According to HISS, V_O + Cl near the interface of a-Al2O3 on a-InGaZnO4 (0.7 Å from interface 2 on the amorphous InGaZnO4 side) (remark: one site in one model; a lower structure may be missing; not checked against measurements) has a passivation reaction energy (negative if exothermic) exchanging atoms with Cl2 molecules (Fermi level at mid-gap of amorphous InGaZnO4) of -0.70 eV and a passivation reaction energy (negative if exothermic) from HCl, releasing 1/2 H2 (Fermi level at mid-gap of amorphous InGaZnO4) of 0.32 eV.
At the DFT-HSE06 level, a complex of one oxygen vacancy and one added chlorine atom near the boundary between an amorphous Al2O3 film and bixbyite-phase In2O3(001) (at a depth of 2.4 Å from interface 1 in bixbyite In2O3) (remark: one site in one model; not checked against measurements) shows a passivation reaction energy (negative if exothermic) exchanging atoms with Cl2 molecules (Fermi level at mid-gap of bixbyite In2O3) of 0.06 eV and a passivation reaction energy (negative if exothermic) from HCl, releasing 1/2 H2 (Fermi level at mid-gap of bixbyite In2O3) of 1.04 eV.
According to DFT-r2SCAN, V_O + Cl near the interface of a-SiO2 on a-InGaZnO4 (1.3 Å from interface 1 on the amorphous InGaZnO4 side) (remark: one site in one model; a lower structure may be missing; not checked against measurements) has a passivation reaction energy (negative if exothermic) exchanging atoms with Cl2 molecules (Fermi level at mid-gap of amorphous InGaZnO4) of -1.07 eV and a passivation reaction energy (negative if exothermic) from HCl, releasing 1/2 H2 (Fermi level at mid-gap of amorphous InGaZnO4) of -0.10 eV.